With DFT-r2SCAN, we obtain for Y₆C₂OS₃ in C2/m, no. 12 a ħω_p of 4.09 eV, a Fermi velocity v_F (rms) of 6.74 ×10⁵ m/s, a ρλ of 20.4 ×10⁻¹⁶ Ω m², a lowest plasma frequency ω_p of 3.82 eV, an ω_p,max of 4.25 eV and a resistivity scaling figure of merit ρλ for the best axis of 18.9 ×10⁻¹⁶ Ω m².